Relaxed structures from a DFT study of an O vacancy near the interface of HfO2/SiO2 on Si0.75Ge0.25(001) strained to Si

They can include metastable forms and reference structures, such as a clean host or a free molecule. Learned potentials proposed many of the starting structures, and made any amorphous part.

A reaction's end (Ge22H6Hf33O130Si100), relaxed in r2SCAN:
291
Lattice="10.8885 0 0 0 10.8885 0 1.0626 -0.3853 38.1647" pbc="T T T"
O 2.807 2.798 0.072
O 8.27 8.172 0.113
Si 4.018 3.889 0.219
Si 9.445 9.297 0.19
Si 1.563 1.777 0.321
Si 1.961 7.08 0.289
Si 4.022 9.42 0.26
Si 7.172 7.009 0.388
Si 7.469 1.83 0.48
Si 9.101 3.605 0.469
Ge 2.786 0.084 1.531
Si 0.203 8.16 1.489
Si 8.479 0.079 1.623
Si 5.639 2.798 1.599
Si 3.035 5.534 1.631
Ge 5.545 8.211 1.602
Ge 10.915 2.79 1.742
Ge 8.262 5.42 1.723
Si 4.247 1.405 2.926
Ge 6.971 9.646 2.947
Ge 1.51 4.245 2.979
Si 9.761 6.822 2.951
Si 1.472 9.553 2.955
Si 6.869 4.124 3.12
Si 4.293 6.845 3.091
Si 9.722 1.335 3.151
Ge 2.877 2.766 4.338
Ge 8.348 8.193 4.329
Si 0.204 -0.005 4.442
Si 5.563 0.07 4.355
Si 8.298 2.746 4.408
Si 0.153 5.538 4.419
Si 2.864 8.231 4.351
Si 5.6 5.508 4.494
Si 6.923 1.402 5.729
Si 1.515 6.887 5.734
Si 9.68 9.57 5.743
Si 1.525 1.402 5.783
Si 4.2 4.141 5.756
Si 9.678 4.131 5.761
Si 6.984 6.867 5.805
Si 4.23 9.582 5.751
Ge 8.287 0.034 7.119
Si 2.9 0.076 7.139
Ge 5.556 2.756 7.11
Si 11.032 2.764 7.142
Ge 2.847 5.508 7.14
Si 8.351 5.51 7.148
Si 5.595 8.226 7.15
Ge 11.015 8.205 7.124
Si 4.225 1.414 8.54
Si 9.66 1.405 8.506
Si 1.478 4.137 8.529
Ge 6.929 4.16 8.514
Si 4.252 6.846 8.526
Si 9.661 6.873 8.54
Ge 1.512 9.598 8.525
Si 6.933 9.573 8.551
Si 10.965 0.033 9.88
Si 5.583 0.063 9.902
Ge 8.267 2.73 9.926
Si 2.896 2.823 9.874
Si 5.566 5.503 9.931
Si 11.032 5.537 9.877
Ge 2.899 8.194 9.941
Si 8.294 8.217 9.92
Si 1.5 1.413 11.087
Si 9.609 4.231 11.166
Si 4.238 4.152 11.348
Si 1.496 6.833 11.321
Si 6.913 6.87 11.279
Si 4.293 9.582 11.284
Si 9.624 9.577 11.326
Si 6.867 1.381 11.363
Ge 11.025 2.832 12.35
Ge 2.826 0.066 12.511
Si 8.219 0.016 12.719
Ge 8.243 5.488 12.674
Si 2.926 5.574 12.715
Si 11.016 8.2 12.668
Si 5.541 2.757 12.781
Ge 5.639 8.242 12.759
Si 9.646 1.541 13.72
Ge 1.502 4.085 13.86
Si 9.666 6.852 14.045
Si 1.506 9.597 13.954
Si 4.143 1.308 14.053
Si 6.891 4.133 14.176
Si 4.188 6.967 14.206
Ge 7.012 9.565 14.38
Si 11.041 0.271 15.002
Si 2.429 2.402 15.198
Si 10.857 5.225 15.194
Si 8.661 2.989 15.258
Si 3.204 8.808 15.418
Si 4.997 10.456 15.394
Si 5.792 5.801 15.489
O 1.231 1.371 15.693
Si 8.25 7.83 15.66
O 9.757 4.12 15.767
H 10.009 10.517 15.847
O 7.015 6.795 15.961
H 0.756 5.823 16.296
O 8.248 2.126 16.595
O 2.97 3.112 16.554
H 5.213 0.036 16.795
O 5.075 5.357 16.893
O 2.613 8.609 16.968
O 9.03 8.006 17.114
H 1.151 0.43 17.307
O 0.699 10.478 17.458
O 6.557 3.509 17.942
Si 1.561 9.244 18.044
Si 7.921 2.645 18.099
Si 2.616 3.159 18.125
O 10.127 5.824 18.166
O 1.119 3.807 18.301
Si 5.342 4.529 18.252
Si 9.899 7.419 18.369
O 11.358 8.125 18.46
O 9.283 3.381 18.628
O 2.693 1.631 18.674
O 3.895 3.957 18.758
Si 10.559 4.394 18.82
O 7.479 1.462 19.091
O 2.365 9.918 19.298
O 5.94 5.435 19.456
Si 2.276 0.577 19.838
O 9.084 7.668 19.779
O 6.732 10.042 20.139
O 0.748 1.047 20.159
Si 7.592 0.525 20.396
O 10.757 4.661 20.391
O 9.196 0.25 20.553
Si 6.411 5.121 20.975
O 3.194 0.655 21.145
Si 10.463 0.954 21.238
O 7.864 4.482 21.257
Si 9.267 7.934 21.373
Hf 6.057 8.772 21.464
O 5.321 4.099 21.644
O 6.414 6.614 21.642
O 10.433 8.904 21.731
O 7.146 1.178 21.8
O 3.321 5.734 21.839
O 10.116 2.364 22.044
Hf 9.755 4.402 22.003
O 4.202 8.218 22.068
O 9.38 6.53 22.236
O 7.917 8.514 22.189
O 1.605 7.662 22.321
O 2.874 3.138 22.408
Si 3.934 4.343 22.402
Si 3.071 7.161 22.542
O 11.02 0.21 22.566
O 5.489 10.235 22.748
Hf 3.21 1.038 23.068
O 11.324 4.783 23.319
Hf 0.738 9.191 23.298
Hf 7.629 6.6 23.471
O 2.623 9.933 23.465
Hf 6.634 0.834 23.697
O 4.977 1.964 23.78
O 1.593 1.79 23.92
O 6.508 4.991 23.991
O 3.879 4.596 24.052
O 8.896 4.832 24.113
Hf 10.462 1.501 24.152
O 8.444 1.974 24.156
O 3.396 7.188 24.218
O 5.935 7.594 24.193
Hf 4.496 9.162 24.274
Hf 1.875 3.809 24.359
O 11.496 7.798 24.829
Hf 10.462 6.003 24.9
O 8.76 7.416 24.941
O 10.667 10.568 24.932
O 6.246 10.14 25.068
O 3.747 0.35 25.216
Hf 7.542 3.589 25.182
Hf 5.088 5.918 25.159
O 11.025 3.061 25.444
O 1.416 5.463 25.641
O 6.639 1.652 25.73
Hf 4.601 2.196 25.927
O 2.759 2.978 26.073
O 5.635 4.004 26.104
Hf 2.195 7.299 26.177
O 3.751 8.764 26.179
O 6.731 6.26 26.5
O 3.799 6.012 26.678
O 8.625 9.738 26.691
O 9.816 5.972 26.773
Hf 6.846 -0.264 26.932
Hf 8.33 7.564 26.942
O 1.48 0.749 27.02
O 1.317 9.096 27.034
Hf 10.544 10.385 26.971
O 8.033 3.742 27.076
Hf 3.048 10.454 27.06
O 9.945 1.423 27.201
Hf 0.965 2.687 27.329
O 4.732 0.851 27.522
O 6.509 8.797 27.725
Hf 6.541 4.893 28.061
O 1.979 6.882 28.238
O 10.014 7.931 28.171
O 7.297 1.107 28.373
O 10.419 3.892 28.371
Hf 8.905 2.474 28.545
O 2.269 3.766 28.484
O 4.934 3.627 28.595
Hf 3.406 5.446 28.655
O 8.056 6.157 28.712
Hf 9.985 5.834 28.912
O 5.253 6.356 29.021
O 2.804 9.701 29.021
Hf 0.869 8.491 29.144
O 10.645 10.31 29.052
Hf 5.625 1.85 29.38
O 0.942 1.846 29.509
O 7.321 3.449 29.568
Hf 5.778 8.305 29.55
O 5.432 10.47 29.841
O 3.746 1.489 30.055
O 11.092 6.922 30.276
O 9.303 1.869 30.443
Hf 2.372 2.948 30.365
O 2.926 5.092 30.541
O 7.397 8.187 30.522
Hf 3.622 10.345 30.682
Hf 10.918 0.473 30.755
O 9.55 4.659 30.887
O 4.409 8.449 31.046
O 0.953 9.345 31.052
O 5.861 2.496 31.402
Hf 7.946 3.232 31.557
O 1.964 0.846 31.76
O 1.061 3.676 31.809
Si 10.584 4.494 32.108
Si 7.72 8.386 32.092
O 3.504 3.361 32.233
O 7.077 4.917 32.216
Hf 11.174 7.856 32.3
O 9.89 0.071 32.44
O 2.398 7.199 32.418
O 9.18 7.823 32.356
O 7.471 9.932 32.465
Hf 2.52 5.171 32.616
Si 4.84 2.591 32.675
O 7.813 1.686 32.78
O 11.24 5.801 32.781
O 6.502 7.575 32.902
O 3.227 9.826 32.862
Si 8.413 0.227 33.078
O 4.276 1.106 33.051
O 4.723 5.927 33.087
Hf 4.059 7.937 33.117
Si 2.763 0.464 33.151
O 9.747 3.579 33.198
Si 6.372 5.922 33.232
O 5.44 3.323 34.003
O 11.195 8.721 34.084
O 1.922 0.771 34.458
O 2.434 5.178 34.577
O 7.177 5.823 34.646
O 8.252 0.052 34.701
Si 9.964 3.427 34.863
O 3.414 7.589 34.971
O 11.492 2.879 35.192
O 8.769 2.501 35.398
O 9.628 4.908 35.401
O 9.249 7.464 35.381
O 3.473 2.541 35.47
Si 5.099 2.798 35.526
Si 10.746 8.135 35.511
Si 1.941 1.96 35.572
Si 8.479 6.054 35.601
Si 2.427 6.433 35.594
Si 7.786 1.234 35.7
O 6.174 1.561 35.655
O 11.809 6.971 35.869
O 5.426 3.794 36.777
O 10.796 9.212 36.758
O 1.832 1.276 37.034
O 2.822 5.86 37.067
O 7.857 5.983 37.099
O 8.1 0.775 37.206
H 5.728 9.609 37.214
H 10.657 3.655 37.315
O 3.964 7.939 37.958

A reaction's end (Ge22H6Hf33O130Si100), relaxed in HSE06:
291
Lattice="10.8885 0 0 0 10.8885 0 1.0626 -0.3853 38.1647" pbc="T T T"
O 2.853 2.721 0.104
Si 4.051 3.822 0.246
O 8.324 8.096 0.16
Si 9.483 9.234 0.227
Si 1.602 1.709 0.341
Si 2.003 7.029 0.303
Si 4.077 9.354 0.302
Si 7.21 6.95 0.422
Si 7.5 1.765 0.51
Si 9.138 3.524 0.516
Si 0.251 8.099 1.518
Ge 2.83 0.017 1.562
Si 5.677 2.733 1.631
Si 3.068 5.468 1.647
Si 8.513 0.01 1.651
Ge 5.59 8.14 1.653
Ge 0.069 2.706 1.781
Ge 8.303 5.348 1.752
Si 4.3 1.33 2.955
Ge 1.561 4.167 3.007
Si 9.817 6.744 2.973
Si 1.525 9.477 2.988
Ge 7.025 9.571 2.987
Si 4.337 6.756 3.124
Si 9.769 1.242 3.191
Si 6.918 4.046 3.153
Si 5.616 -0.006 4.386
Ge 2.934 2.69 4.368
Si 8.35 2.665 4.438
Si 0.204 5.458 4.444
Ge 8.408 8.11 4.357
Si 2.916 8.152 4.38
Si 5.651 5.423 4.529
Si 0.262 10.791 4.486
Si 1.595 1.316 5.815
Si 6.98 1.317 5.762
Si 9.74 4.044 5.787
Si 4.261 4.054 5.797
Si 1.57 6.802 5.761
Si 7.048 6.779 5.832
Si 4.292 9.497 5.777
Si 9.746 9.463 5.787
Ge 8.36 -0.051 7.142
Si 2.975 -0.012 7.174
Si 0.214 2.679 7.165
Ge 5.614 2.662 7.153
Ge 2.906 5.43 7.168
Si 8.415 5.418 7.176
Si 5.664 8.142 7.17
Ge 11.072 8.085 7.182
Si 9.744 1.313 8.529
Ge 7.008 4.061 8.543
Si 4.324 6.765 8.545
Ge 1.576 9.509 8.543
Si 4.301 1.312 8.6
Si 1.547 4.047 8.555
Si 9.731 6.729 8.614
Si 7.017 9.476 8.568
Si 11.044 -0.056 9.908
Si 5.706 -0.031 9.943
Si 2.947 2.733 9.905
Si 5.634 5.407 9.936
Si 8.371 8.124 9.945
Ge 8.366 2.637 9.954
Si 11.096 5.368 9.969
Ge 2.966 8.115 9.955
Si 1.548 1.339 11.137
Si 4.317 4.049 11.35
Si 9.709 4.022 11.316
Si 1.567 6.738 11.325
Si 6.99 6.762 11.271
Si 4.368 9.512 11.282
Si 7.026 1.277 11.412
Si 9.712 9.484 11.35
Ge 2.958 0.06 12.511
Ge 11.046 2.543 12.6
Ge 8.331 5.407 12.685
Si 2.975 5.454 12.693
Ge 5.678 8.124 12.711
Si 11.115 8.124 12.673
Si 8.382 -0.083 12.815
Si 5.665 2.663 12.753
Ge 1.572 3.983 13.889
Si 1.656 9.541 13.875
Si 9.752 6.788 14.047
Si 4.292 1.279 14.081
Si 6.996 4.013 14.149
Si 4.244 6.839 14.145
Si 9.835 1.159 14.186
Ge 7.036 9.45 14.291
Si 10.918 5.15 15.203
Si 2.645 2.428 15.269
Si 8.73 2.886 15.326
Si 3.304 8.71 15.306
Si 5.837 5.691 15.4
Si 5.083 10.35 15.356
Si 0.639 -0.011 15.505
Si 8.234 7.772 15.561
O 1.623 1.281 15.824
O 9.811 4.047 15.771
O 7.076 6.662 15.806
H 0.781 5.77 16.311
O 3.057 3.286 16.587
O 8.158 2.199 16.713
H 5.333 -0.132 16.769
O 5.088 5.449 16.832
O 2.54 8.672 16.788
O 8.818 8.042 17.063
H 8.996 0.558 17.349
Si 1.273 9.522 17.441
O 9.592 -0.065 17.777
O 6.442 3.625 18.014
Si 2.576 3.445 18.12
O 11.168 8.435 18.137
Si 7.832 2.83 18.174
O 1.054 4.039 18.215
Si 5.284 4.729 18.25
O 10.109 6.024 18.166
Si 9.793 7.609 18.282
O 9.192 3.608 18.614
H 9.528 0.117 18.719
O 1.891 10.405 18.675
O 2.667 2.012 18.823
O 3.797 4.314 18.766
Si 10.506 4.584 18.794
O 7.436 1.647 19.181
O 5.93 5.636 19.427
Si 2.014 0.806 19.644
O 9.061 7.858 19.742
O 11.402 1.306 20.047
O 6.616 10.184 20.138
Si 7.479 0.647 20.436
O 10.713 4.768 20.373
O 9.083 0.336 20.598
Si 6.359 5.248 20.943
O 2.854 0.564 21.002
Si 10.36 1.092 21.232
O 7.8 4.592 21.225
Si 9.187 8.048 21.348
Hf 5.968 8.86 21.438
O 5.255 4.22 21.571
O 6.349 6.717 21.648
O 7.045 1.29 21.833
O 3.22 5.809 21.819
O 10.34 9.001 21.776
Hf 9.692 4.522 21.975
O 4.134 8.278 22.039
O 10.004 2.47 22.069
O 9.288 6.63 22.189
O 7.83 8.616 22.153
O 2.844 3.184 22.303
Si 3.864 4.418 22.334
O 1.538 7.756 22.31
O 10.999 0.326 22.504
Si 2.997 7.237 22.526
O 5.393 10.305 22.738
Hf 3.11 1.074 22.9
O 11.261 4.851 23.302
Hf 0.679 9.281 23.294
O 2.574 10.008 23.444
Hf 7.557 6.684 23.464
Hf 6.553 0.885 23.711
O 4.858 1.966 23.739
O 1.569 1.862 23.861
O 3.819 4.645 23.989
O 6.455 5.056 23.97
Hf 10.415 1.586 24.124
O 8.836 4.912 24.086
O 8.388 2.02 24.179
O 3.331 7.254 24.198
O 5.864 7.648 24.202
Hf 1.829 3.87 24.325
Hf 4.422 9.235 24.288
O 11.444 7.867 24.82
O 10.631 -0.238 24.899
Hf 10.408 6.071 24.884
O 8.709 7.475 24.93
Hf 5.026 5.953 25.139
O 6.206 10.181 25.059
O 3.701 0.352 25.242
Hf 7.479 3.652 25.168
O 10.993 3.105 25.416
O 1.36 5.519 25.608
O 6.55 1.712 25.692
Hf 4.513 2.214 25.871
O 2.695 3.043 26.041
O 5.565 4.04 26.073
Hf 2.142 7.346 26.168
O 3.696 8.799 26.188
O 6.686 6.291 26.481
O 3.739 6.053 26.66
O 8.597 9.793 26.681
O 9.768 6.022 26.757
Hf 6.809 -0.227 26.923
Hf 8.287 7.604 26.935
O 1.45 0.8 27.019
O 1.268 9.145 27.036
Hf 10.517 10.454 26.95
O 7.97 3.777 27.063
Hf 3.008 10.492 27.08
O 9.922 1.484 27.197
Hf 0.926 2.737 27.315
O 4.683 0.919 27.513
O 6.5 8.836 27.722
Hf 6.497 4.94 28.049
O 1.928 6.921 28.224
O 9.96 7.951 28.18
O 7.254 1.159 28.34
O 10.375 3.938 28.356
Hf 8.862 2.521 28.537
O 2.234 3.801 28.474
O 4.9 3.692 28.611
Hf 3.362 5.489 28.645
O 8.009 6.193 28.7
Hf 9.941 5.879 28.904
O 5.203 6.411 28.999
O 2.758 9.733 29.043
O 10.611 10.347 29.027
Hf 0.816 8.527 29.138
Hf 5.588 1.903 29.356
O 0.911 1.887 29.517
O 7.287 3.484 29.565
Hf 5.764 8.343 29.553
O 5.401 10.491 29.8
O 3.726 1.521 30.055
O 11.052 6.948 30.269
O 9.256 1.884 30.422
Hf 2.351 2.982 30.357
O 2.891 5.114 30.529
O 7.371 8.213 30.539
Hf 10.885 0.499 30.741
Hf 3.613 10.378 30.684
O 9.534 4.654 30.917
O 0.879 9.366 31.046
O 4.413 8.492 31.058
O 5.847 2.505 31.401
Hf 7.921 3.247 31.558
O 1.94 0.85 31.756
O 1.059 3.694 31.818
Si 10.577 4.497 32.129
Si 7.707 8.412 32.103
O 3.506 3.393 32.218
O 7.069 4.928 32.247
Hf 11.153 7.87 32.307
O 9.873 0.108 32.432
O 2.393 7.219 32.418
O 9.166 7.853 32.363
O 7.46 9.959 32.472
Hf 2.511 5.192 32.612
Si 4.823 2.602 32.671
O 7.807 1.711 32.79
O 11.236 5.815 32.772
O 6.505 7.596 32.924
O 3.207 9.842 32.857
O 4.244 1.119 33.024
Si 8.405 0.252 33.081
Si 2.736 0.475 33.145
O 4.73 5.958 33.101
Hf 4.05 7.955 33.127
O 9.776 3.58 33.237
Si 6.377 5.945 33.256
O 5.421 3.302 34.015
O 11.18 8.705 34.106
O 1.914 0.778 34.461
O 2.442 5.192 34.57
O 8.263 0.056 34.7
O 7.184 5.839 34.668
Si 9.985 3.417 34.897
O 3.416 7.598 34.98
O 11.51 2.87 35.243
O 8.799 2.48 35.426
O 9.626 4.889 35.439
O 9.261 7.442 35.416
O 3.485 2.512 35.496
Si 5.109 2.769 35.541
Si 10.756 8.115 35.537
Si 1.954 1.938 35.602
Si 8.484 6.041 35.632
Si 2.444 6.433 35.601
Si 7.808 1.221 35.72
O 6.198 1.547 35.659
O 11.827 6.959 35.881
O 5.442 3.744 36.806
O 10.813 9.172 36.798
O 1.868 1.229 37.053
O 2.846 5.847 37.066
O 7.866 5.96 37.127
O 8.117 0.752 37.222
H 5.796 9.541 37.263
H 10.688 3.569 37.358
O 4.023 7.877 37.992

A reaction's end (Ge22H6Hf33O130Si100), relaxed in HSE06:
291
Lattice="10.8885 0 0 0 10.8885 0 1.0626 -0.3853 38.1647" pbc="T T T"
O 2.813 2.773 0.106
O 8.278 8.154 0.149
Si 4.02 3.864 0.241
Si 9.45 9.277 0.213
Si 1.569 1.754 0.341
Si 1.966 7.072 0.302
Si 4.024 9.408 0.289
Si 7.176 6.997 0.408
Si 7.466 1.812 0.506
Si 9.093 3.581 0.503
Si 0.208 8.143 1.512
Ge 2.787 0.067 1.564
Si 8.479 0.059 1.64
Si 5.638 2.779 1.628
Si 3.035 5.517 1.641
Ge 5.546 8.192 1.627
Ge 8.26 5.402 1.749
Ge 10.915 2.767 1.761
Si 4.251 1.387 2.953
Ge 1.512 4.228 2.993
Si 9.767 6.803 2.97
Si 1.471 9.532 2.983
Ge 6.973 9.628 2.967
Si 6.868 4.105 3.146
Si 4.293 6.82 3.11
Si 9.722 1.311 3.171
Ge 8.351 8.173 4.346
Si 5.566 0.05 4.376
Si 8.301 2.726 4.425
Ge 2.877 2.75 4.356
Si 0.154 5.518 4.436
Si 2.867 8.209 4.37
Si 0.202 -0.025 4.468
Si 5.599 5.489 4.517
Si 6.926 1.382 5.746
Si 1.527 1.385 5.802
Si 4.2 4.123 5.778
Si 9.682 4.111 5.776
Si 6.987 6.848 5.823
Si 1.518 6.865 5.75
Si 9.678 9.548 5.766
Si 4.234 9.561 5.768
Ge 8.284 0.014 7.142
Ge 5.558 2.735 7.126
Ge 11.02 8.182 7.14
Si 2.904 0.057 7.151
Si 11.035 2.748 7.16
Ge 2.846 5.487 7.163
Si 8.356 5.49 7.16
Si 5.599 8.207 7.167
Si 9.668 1.385 8.52
Ge 6.936 4.14 8.524
Si 4.256 6.829 8.541
Ge 1.515 9.582 8.536
Si 4.227 1.391 8.556
Si 1.478 4.116 8.555
Si 9.667 6.848 8.556
Si 6.928 9.553 8.578
Si 5.573 0.043 9.93
Si 10.97 0.014 9.894
Ge 8.275 2.71 9.936
Si 2.896 2.792 9.892
Si 5.57 5.481 9.936
Si 11.034 5.519 9.903
Si 8.307 8.199 9.93
Ge 2.902 8.182 9.953
Si 1.505 1.381 11.114
Si 9.617 4.202 11.188
Si 4.244 4.126 11.348
Si 1.496 6.832 11.337
Si 6.923 6.848 11.269
Si 4.272 9.572 11.318
Si 9.637 9.56 11.34
Si 6.878 1.36 11.371
Ge 11.036 2.801 12.377
Ge 2.796 0.038 12.58
Si 8.233 -0.002 12.725
Ge 8.247 5.473 12.674
Si 2.93 5.554 12.697
Ge 5.655 8.223 12.74
Si 11.032 8.206 12.702
Si 5.548 2.73 12.777
Si 9.663 1.499 13.759
Ge 1.522 4.073 13.863
Si 9.669 6.842 14.04
Si 4.164 1.293 14.071
Si 1.478 9.583 14.072
Si 6.889 4.114 14.162
Si 4.212 6.931 14.161
Ge 7.019 9.54 14.359
Si 11.069 0.331 15.148
Si 2.483 2.422 15.22
Si 8.658 2.989 15.241
Si 10.86 5.215 15.18
Si 3.26 8.729 15.412
Si 5.012 10.418 15.385
Si 5.8 5.784 15.462
Si 8.247 7.823 15.642
O 1.301 1.401 15.716
O 9.748 4.117 15.74
O 7.014 6.785 15.907
H 0.744 5.808 16.291
O 10.028 10.701 16.315
H 9.309 0.432 16.495
O 8.259 2.124 16.599
O 3.01 3.17 16.558
H 5.244 -0.022 16.789
O 5.101 5.365 16.877
O 2.769 8.418 16.983
H 1.137 10.252 16.996
O 8.969 7.983 17.115
O 6.549 3.506 17.94
Si 1.638 9.214 17.864
Si 7.928 2.676 18.101
Si 2.625 3.221 18.12
Si 5.352 4.553 18.243
O 10.166 5.873 18.174
O 1.129 3.866 18.283
Si 9.904 7.463 18.341
O 11.335 8.222 18.341
O 9.281 3.44 18.593
O 2.709 1.721 18.705
O 3.898 4.026 18.757
Si 10.571 4.433 18.81
O 7.526 1.478 19.087
O 2.28 10.001 19.138
O 5.972 5.448 19.441
Si 2.213 0.616 19.765
O 9.129 7.719 19.771
O 0.673 1.059 20.069
O 6.712 10.066 20.123
Si 7.58 0.537 20.395
O 10.748 4.658 20.385
O 9.171 0.236 20.595
Si 6.408 5.133 20.968
O 3.081 0.624 21.111
Si 10.458 0.959 21.217
O 7.852 4.492 21.268
Si 9.263 7.946 21.37
Hf 6.045 8.778 21.44
O 5.306 4.123 21.628
O 6.402 6.623 21.635
O 7.114 1.202 21.782
O 3.302 5.748 21.843
O 10.405 8.915 21.788
O 10.111 2.365 22.031
Hf 9.747 4.412 21.997
O 4.204 8.221 22.058
O 9.365 6.533 22.215
O 7.899 8.511 22.163
O 1.608 7.688 22.318
O 2.873 3.149 22.392
Si 3.923 4.357 22.39
O 11.074 0.236 22.53
Si 3.068 7.177 22.542
O 5.497 10.228 22.741
Hf 3.186 1.037 23.025
O 11.307 4.782 23.32
Hf 0.746 9.21 23.305
Hf 7.619 6.607 23.462
O 2.641 9.939 23.465
Hf 6.627 0.843 23.68
O 4.953 1.944 23.756
O 1.601 1.809 23.911
O 3.877 4.601 24.04
O 6.507 4.998 23.995
Hf 10.47 1.522 24.12
O 8.442 1.983 24.147
O 8.889 4.844 24.105
O 3.396 7.2 24.213
O 5.93 7.592 24.199
Hf 4.5 9.171 24.277
Hf 1.874 3.821 24.357
O 11.495 7.81 24.83
Hf 10.456 6.015 24.894
O 8.755 7.414 24.933
O 10.667 10.597 24.913
O 6.247 10.156 25.063
O 3.74 0.352 25.223
Hf 7.538 3.598 25.183
Hf 5.086 5.916 25.162
O 11.028 3.057 25.435
O 1.409 5.476 25.627
O 6.626 1.669 25.699
Hf 4.587 2.192 25.895
O 2.753 2.991 26.065
O 5.628 4.006 26.105
Hf 2.194 7.308 26.176
O 3.744 8.775 26.178
O 6.727 6.266 26.503
O 3.791 6.022 26.677
O 8.636 9.747 26.683
O 9.812 5.983 26.767
Hf 6.858 -0.253 26.922
Hf 8.333 7.566 26.938
O 1.483 0.759 27.023
O 1.316 9.109 27.035
Hf 10.554 10.41 26.96
O 8.02 3.747 27.08
Hf 3.05 10.463 27.066
O 9.953 1.439 27.214
Hf 0.962 2.695 27.328
O 4.729 0.879 27.512
O 6.526 8.818 27.729
Hf 6.541 4.907 28.066
O 1.976 6.891 28.232
O 10.012 7.923 28.174
O 7.289 1.126 28.356
O 10.415 3.902 28.369
Hf 8.9 2.487 28.548
O 2.266 3.772 28.485
O 4.936 3.661 28.623
Hf 3.407 5.453 28.656
O 8.056 6.166 28.709
Hf 9.986 5.847 28.908
O 5.246 6.381 29.016
O 2.804 9.709 29.029
O 10.648 10.313 29.039
Hf 0.865 8.498 29.14
Hf 5.622 1.865 29.375
O 0.941 1.855 29.522
O 7.321 3.452 29.576
Hf 5.785 8.325 29.553
O 5.428 10.482 29.826
O 3.75 1.501 30.059
O 11.09 6.928 30.274
O 9.292 1.862 30.438
Hf 2.373 2.959 30.367
O 2.916 5.094 30.538
O 7.396 8.207 30.534
Hf 10.913 0.473 30.749
Hf 3.628 10.359 30.686
O 9.56 4.642 30.913
O 0.933 9.347 31.048
O 4.427 8.474 31.058
O 5.87 2.489 31.412
Hf 7.949 3.231 31.565
O 1.965 0.839 31.762
O 1.078 3.679 31.825
Si 10.598 4.488 32.128
Si 7.73 8.395 32.1
O 3.522 3.376 32.224
O 7.085 4.912 32.242
Hf 11.178 7.856 32.304
O 9.896 0.08 32.44
O 2.412 7.206 32.422
O 9.188 7.831 32.354
O 7.484 9.937 32.486
Hf 2.533 5.179 32.618
Si 4.843 2.592 32.678
O 7.832 1.692 32.792
O 11.257 5.803 32.776
O 6.521 7.578 32.911
O 3.232 9.833 32.864
O 4.266 1.112 33.046
Si 8.428 0.233 33.089
O 4.742 5.943 33.099
Hf 4.07 7.945 33.125
Si 2.759 0.466 33.153
O 9.78 3.579 33.231
Si 6.39 5.929 33.247
O 5.431 3.31 34.017
O 11.19 8.709 34.096
O 1.925 0.776 34.461
O 2.451 5.193 34.578
O 8.271 0.056 34.711
O 7.191 5.832 34.662
Si 9.984 3.422 34.893
O 3.43 7.598 34.978
O 11.508 2.873 35.234
O 8.794 2.489 35.419
O 9.63 4.896 35.433
O 9.265 7.449 35.406
O 3.484 2.518 35.493
Si 5.107 2.779 35.54
Si 10.758 8.127 35.527
Si 1.952 1.943 35.594
Si 8.488 6.048 35.624
Si 2.447 6.442 35.599
Si 7.803 1.23 35.715
O 6.193 1.555 35.657
O 11.831 6.975 35.877
O 5.43 3.761 36.801
O 10.802 9.192 36.783
O 1.852 1.246 37.049
O 2.837 5.868 37.072
O 7.861 5.982 37.117
O 8.099 0.777 37.225
H 5.732 9.602 37.247
H 10.639 3.627 37.344
O 3.963 7.936 37.986
